First-principles data

We ran HSE on an O vacancy with added N near the Al2SiO5/GaN(0001) interface (GaN(0001)/a-Al2SiO5, Ga face, interface 1, distance 0.8 Å into a-Al2SiO5) (remark: one site in one model; a lower structure may be missing; not checked against measurements) and found that its defect passivation energy with a reservoir of N2 molecules and a mid-gap Fermi level in GaN (negative for an exothermic reaction) is 1.85 eV and its passivation reaction energy (negative if exothermic) from NH3, releasing 3/2 H2, Fermi level at mid-gap of GaN is 2.96 eV.